Simulation summary

r²SCAN run on orthorhombic Ag2(BF4)F2 in Pmc21 finished: elastic shear modulus = 9 GPa, elastic modulus = 24 GPa
r²SCAN+rVV10 run on tetragonal KNaS4 in I-42d finished: elastic shear modulus = 9 GPa, elastic modulus = 24 GPa
r²SCAN+U run on tetragonal Zn2VF6 in P42/mnm finished: elastic shear modulus = 36 GPa, elastic modulus = 97 GPa
r²SCAN+rVV10 run on rhombohedral Hf3N4 in R-3m finished: elastic shear modulus = 78 GPa, elastic modulus = 210 GPa